Computed values

reaction Mo(C6H6)* → Mo* + C6H6* on Mo/Si-terminated tetragonal MoSi2(110) by optB88-vdW//rev-vdW-DF2 (remark: the same calculation in rev-vdW-DF2 missed its lab check) → reaction barrier measured from the adsorbed reactant 1.82 eV
N grain-boundary diffusion in the (11-23)[1-100] symmetric tilt GB of HCP Ru by RPBE (remark: the same calculation in r2SCAN missed its lab check) → ΔE for moving the solute from its most stable bulk Ru site to the segregation site (negative = downhill) -1.42 eV